DFT results

Compound  Case  Theory  Bader charge of C (ground state) [e]  Bader charge of C (with the core hole, counting its charge) [e]  Adsorbate's gain of Bader electrons with the core hole (which overstates the charge transfer)  Range of the initial-state C 1s shifts over the like atoms (highest less lowest) [eV]
F-covered anatase TiO<sub>2</sub>(101) surface with 5.2 nm⁻² terminal and 5.2 nm⁻² bridging F  C atom (bonded to 3 H and C; one of 2 alike) of intact adsorbed iPrOH, coverage = 0.86/nm2  r²SCAN on r²SCAN+rVV10 geometries  0.05  -1.12  0.09  0.09